Calculated properties

[r2SCAN+rVV10] (100) silicon with a 2×1 dimer reconstruction and every dimer atom singly H-terminated, etch step (*Si)2(*SiH)SnH + HCl(g) → (*Si)2SnHCl + *SiH2 (HCl breaking the Sn-Si dimer bond; Sn in place of the reacting Si atom), supercell cross-section 1.18 nm²: ΔZPE‡ (relative to the adsorbed state) = -0.06 eV, transition-state ZPVE relative to that of the separated reactants = -0.04 eV, ZPE(adsorbed reactant state) − ZPE(separated reactants) = 0.02 eV, zero-point term in the energy of reaction, referenced to the separated reactants = 0.06 eV
[r2SCAN+rVV10] alpha-cristobalite SiO2 (101) surface, single silanol coverage 4.9 /nm², reaction O-Hf(NEtMe)3* + AcOH → O-Hf(NEtMe)2(OAc)* + HNEtMe (co-reactant's ligand exchange; following O-H* + Hf(NEtMe)4 → O-Hf(NEtMe)3* + HNEtMe; the grafted Hf is bonded to one O and one OH of the surface), periodic surface cell, 1.63 nm² (remark: the saddle may be that of another motion): ΔZPE‡ (transition state minus adsorbed state) = 0.00 eV, change in the transition-state energy on including ZPE, versus separated reactants = 0.03 eV
[r2SCAN+rVV10] Si(110) surface with all other surface sites capped by H, reaction Ge2H6(g) → GeH3* + GeH3* (dissociative adsorption) at two bonded surface atoms (bare Ge and bare Ge), periodic surface cell, 1.25 nm²: ΔZPE‡ (transition state minus adsorbed state) = -0.06 eV, change in the transition-state energy on including ZPE, versus separated reactants = -0.05 eV, change in the pre-reaction adsorption energy on including ZPE = 0.01 eV